Computed values

r2SCAN gives RaSr₇Cu₁₆Si₈Se₃₂ (011) [#23] a γ_surf of 0.40 J/m^2.
HSE06 predicts that LiDySe₂ [#166] (remark: 4f levels left out) has a computed bandgap energy of 2.27 eV.
r2SCAN predicts that La6PtAg5 [Cmmm] has a bulk modulus B of 59 GPa.
HSE06 gives Ga3SiCN3 [Pm] a computed bandgap energy of 3.85 eV.
r2SCAN+rVV10 predicts that Ba₃MgO (211) [#221] has a work function φ of 2.32 eV.
optB88-vdW gives tetradymite-type Bi₂Te₂Se [#166] an atomic volume of 33.7 Å³/atom.
HSE06 predicts that Cu₃FeS₄ [#156] has a formation enthalpy of -0.39 eV atom⁻¹.
r2SCAN+rVV10 predicts that the (210) surface of AuAl31Bi16Sb16 [C2] has a γ_surf of 0.65 J/m^2.
HSE06 predicts that ZnSnP2O7 [P-1] has a computed bandgap energy of 4.97 eV.
r2SCAN+rVV10 gives Ti₆O [#162] a bulk modulus B of 144 GPa.
r2SCAN predicts that Mg₂Ir₃Si [#166] has a theoretical density of 11.66 g/cm^3, a formation energy with respect to competing phases of 83 meV/atom and a DOS(EF) of 0.74 per eV per atom.
HSE06 gives BiScSe₃ [#11] a computed bandgap energy of 1.55 eV.
r2SCAN predicts that LuRh [#221] has a bulk modulus B of 135 GPa.
r2SCAN+rVV10 gives the (112) surface of ThTiO4 [I41/a] a γ_surf of 1.40 J/m^2.
PBEsol predicts that perovskite-type LuRh₃B (111) has a γ_surf of 2.44 J/m^2.
r2SCAN gives Fe₂VSe₃ [#63] a shear modulus of 34 GPa and an elastic modulus of 91 GPa.